Simulation summary

amorphous In-Ga-O with In:Ga = 1:1 (non-defective cell, melt-quench realization 2) was studied in HSE06 ΔSCF on r2SCAN geometries (remark: such values missed their lab check; a learned potential made the glass), where its change in the site-averaged binding-energy spacing ΔE<sub>B</sub>(O 1s − In 3d) on going from crystalline In<sub>2</sub>O<sub>3</sub> to the sample equals 0.04 eV and its change in mean [BE(O 1s) − BE(Ga 2p)] vs. crystalline β-Ga<sub>2</sub>O<sub>3</sub> equals -0.34 eV.

Within r2SCAN ΔSCF, low-density a-InGaZnO<sub>4</sub> (ρ = 4.75 g/cm³) (non-defective cell, melt-quench realization 5) (remark: such values missed their lab check; a learned potential made the glass) is found to have a change in the site-averaged binding-energy spacing ΔE<sub>B</sub>(O 1s − In 3d) on going from crystalline In<sub>2</sub>O<sub>3</sub> to the sample of 0.17 eV, a change in mean [BE(O 1s) − BE(Ga 2p)] vs. crystalline β-Ga<sub>2</sub>O<sub>3</sub> of -0.15 eV and a change in the site-averaged binding-energy spacing ΔE<sub>B</sub>(O 1s − Zn 2p) on going from crystalline ZnO to the sample of -0.22 eV.

Within HSE06 ΔSCF on r2SCAN geometries, amorphous In-Ga-Zn oxide (In:Ga:Zn = 3:1:1) (defect-free) (remark: such values missed their lab check; a learned potential made the glass) is found to have a change in the mean binding-energy difference O 1s less In 3d (relative to crystalline In2O3, highest of 4 quenched samples) of 0.02 eV, a 1-sigma scatter of the change in the average XPS binding energy difference O 1s − In 3d (4 quenched samples) of 0.06 eV, a change in the mean binding-energy difference O 1s less Zn 2p (relative to crystalline ZnO, mean over 4 quenched samples) of -0.39 eV, a change in the mean binding-energy difference O 1s less Zn 2p (relative to crystalline ZnO, lowest of 4 quenched samples) of -0.46 eV, a change in the mean binding-energy difference O 1s less Zn 2p (relative to crystalline ZnO, highest of 4 quenched samples) of -0.31 eV and a 1-sigma scatter of the change in the average XPS binding energy difference O 1s − Zn 2p (4 quenched samples) of 0.06 eV.